Simulation summary

Within DFT (PBEsol), monoclinic ordered Ba0.25Sr0.25Ca0.5ZnSn (space group No. 12) is found to have a mean Ba–neighbor distance (14 nearest neighbors) of 3.675 angstrom and a mean Sr–neighbor distance (14 nearest neighbors) of 3.677 angstrom. N substituting for O in CdO (space group Fm-3m) (1 in 16) was studied in MS-PBEl (remark: doubtful: it includes the strain energy of another functional's geometry), where its ΔE_sub equals 4.67 eV.